Compound & Case & Method & Remark & Result \\
\hline
amorphous ternary oxide containing indium and gallium in a mole ratio of 1 to 1 & O atom (bonded to 1 In and 2 Ga at 1.90 to 2.30 Å), defect-free, quenched sample 8 & HSE06 on r2SCAN geometries & such values missed their lab check; a learned potential made the glass & ¹⁷O quadrupolar coupling constant C_Q 5.31 MHz \\
free-standing GeO$_{2}$ in the rutile structure (P42/mnm, (110) slab, thickness = 6 cation layers) & 2×1 cell, bare, doped with 2 N for O and 1 O vacancy per 36 Å² cell, dopants in the second cation layer & r2SCAN+rVV10 & not checked against measurements & mean change on doping in the bond vectors of cation layer 1, counted from the face near the dopants 0.35 angstrom; mean change on doping in the bond vectors of cation layer 2, counted from the face near the dopants 0.29 angstrom; mean change on doping in the bond vectors of cation layer 3, counted from the face near the dopants 0.03 angstrom; mean change on doping in the bond vectors of cation layer 4, counted from the face near the dopants 0.01 angstrom; mean change on doping in the bond vectors of cation layer 5, counted from the face near the dopants 0.01 angstrom; mean change on doping in the bond vectors of cation layer 6, counted from the face near the dopants 0.00 angstrom \\